DFT results

[Co(C$_{2}$H$_{3}$N$_{3}$)$_{2}$(H$_{2}$O)$_{4}$]3+ cation in aqueous media, octahedral, singlet, ligand bound by 2 ring N, protonated at ring N ×2; ligand, in any protonation state: 1,2,4-triazole; ωB97M-V/SMD//B3LYP-D4 with no outer waters; E(HOMO) -11.084 eV; lowest unoccupied molecular orbital (LUMO) energy (state may be diffuse) -1.059 eV; continuum solvation energy -1638.0 kJ mol⁻¹; dipole moment relative to the centre of mass 2.63 D
wurtzite aluminum nitride in P6$_{3}$mc, Zr$_{Al}$–Ti$_{Al}$ complex, charge -1, spin 1/2, about Cs symmetry, nucleus: Al with 4 N at 1.87 to 1.88 Å, 2.83 Å from the atom with the most spin, mean of 2 alike; DFT-HSE06 (remark: the ground state is unsure); ²⁷Al nuclear quadrupole coupling constant (NQCC) -3.21 MHz; quadrupole asymmetry parameter 0.48; ∫(ρ↑ − ρ↓) dV over the atom's Voronoi cell 0.044 electrons; atomic s spin population ρ$_{s}$ (PAW sphere) 0.001 electrons; N$_{p}$↑ − N$_{p}$↓ in the atom's PAW sphere 0.002 electrons; integrated d spin density inside the atomic PAW sphere 0.008 electrons
Ge(110) capped by a monolayer of F, one on each topmost Ge, etch step H(g) → H (on its neighbour Ge), with the surface's Ge-Ge parted (the first reaction of H• near the Ge-Ge chain bond of (*Ge)(*GeF)2GeF), 1.36 nm² cell; HSE06-D3(BJ)//r2SCAN+rVV10 (remark: not checked against measurements); ΔE from the separated reactants to the product -1.19 eV
gas-phase protolysis MnCp2 + CH3OH → Mn(CH3O)Cp + CpH; PW6B95-D3(BJ)//ωB97X-D3(BJ) (remark: the same calculation in ωB97M-V missed its lab check on activation energies; the saddle lies below the separated products; a ground state's spin is unsure); activation enthalpy at 298 K (from separated reactants, sextet path) 33.7 kJ/mol
HZO (HfZrO$_{4}$) in Pc, point defect Ta$_{Hf}$, net spin 1 μB at charge -2 and 0 μB at charge -3; DFT-HSE06 (remark: one charge is never the lowest (negative U); the carrier changes its orbital on the way; from an extrapolated curve; such barriers missed their lab check, and real ones can be far lower); height of the crossing point above the initial-state minimum in the configuration coordinate diagram, electron capture at q = -2 0.17 eV
amorphous Ga-Zn-O with Ga:Zn = 5:1, O atom (neighbours Ga at 1.87 Å (which has 4 O), Ga at 1.87 Å (4 O), Zn at 1.97 Å (4 O); 2.53 Å from the defect) at an O vacancy (charge 0; the missing O was bonded to 2 Ga and 1 Zn; nearest metals Ga at 1.4 Å, Ga at 1.6 Å, Zn at 2.3 Å, Ga at 2.8 Å and Ga at 3.2 Å), 1 eV broadening, energy scale calibrated to ZnO's measured peak; r2SCAN with a full core hole (remark: such values missed their lab check; a learned potential made the glass); O K-edge XANES onset energy at σ = 0.25 Mb 532.99 eV; O K-edge XAS centroid (528–548 eV) 538.55 eV; photon energy of the 1st of 2 absorption maxima at the oxygen K edge 535.4 eV; O K-edge photoabsorption peak location (no. 2 of 2) 546.1 eV
cubic zinc selenide (ZnSe) in F$\bar{4}$3m, in shear on (111) along [1-10], other stresses relaxed; DFT-r2SCAN (remark: not checked against measurements); γ$_{eng}$ at τ$_{peak}$ 38.5 %
surface reaction Si$_{2}$H$_{6}$_ad → SiH$_{3}$SiH$_{2}$_ad + H_ad on Si-terminated WSi$_{2}$(112) (tetragonal phase) in the presence of 16.9 coadsorbed F per nm², 1.24 nm² cell; r2SCAN+rVV10//rev-vdW-DF2 (remark: not checked against measurements; the surface itself rearranges; the layer rearranges into a lower form than its reference; the layer has a lower arrangement that the search missed; may include a further rebuilding of the surface); reaction energy E$_{rxn}$, non-interacting separate adsorbates 0.19 eV